DFT results

- chromium monoboride in Cmcm, orthorhombic: r²SCAN formation energy from the elements -0.42 eV atom⁻¹; vs experimental value: formation enthalpy -0.391 eV/atom (orthorhombic)